Simulation summary

Q: What does r2SCAN+rVV10 give for Mo3 supported on trimethylsilylated α-cristobalite SiO2(101) with OSiMe3 and OH surface densities of 2.4 and 2.4 nm⁻², respectively (lowest in energy among the heaped or upright isomers) (remark: may include a change of the surface itself; an atom lies within the surface)?
A: The Σq_Bader over the cluster atoms is 0.40 e.